Computed values

Q: What does DFT-PBEsol give for tetragonal titanium nitride (Ti4N5) (I4/m, tetragonal)?
A: The calculated band gap is 0.00 eV.

Task: estimate the DFT (LDA) result for tetragonal intermetallic NiCu3Al (I4mm, tetragonal) (5 GPa).
Answer: calculated band gap 0.00 eV